Within r2SCAN, the (110) surface plane of cubic AlIrMnNb (space group F4̄3m, no. 216) (4.3 Å thick) (remark: doubtful) is found to have an electron affinity of 4.5 eV.
A neutral Ru-on-Ga antisite defect in trigonal Ga₃Co₂RuSc₃ (space group P31m, no. 157) (supercell size: 27 atoms) was studied in HISS (remark: doubtful: the run may have ended in a false, metastable or unconverged electronic or spin state), where its density of electronic states g(E) within roughly 0.4 eV on either side of the Fermi level equals 0.409 states/eV per atom, its spin polarization near the Fermi level equals -8.74 %, its cell spin magnetic moment equals 7.694 μ_B and its largest atomic spin magnetic moment equals 1.836 μ_B.